compound	space group	method	result
hafnium zirconium molybdenum nitride (HfZrMoN₃)	P6₃mc	PBEsol+DMFT	highest long-lived on-site d-electron moment in the paramagnetic (PM) phase 0.184 μ_B; largest instantaneous d-shell magnetic moment 1.685 μ_B; m*/m_band 1.086
NbPt₂S₃Se₃	Cm	rVV10	E_form -0.52 eV/atom